Formula & Symmetry & Method & Mean atomic volume [Å³/atom] \\
\hline
orthorhombic Ga3Al2P4As & No. 44 & SevenNet-l3i5 (machine-learned potential) & 21.3 \\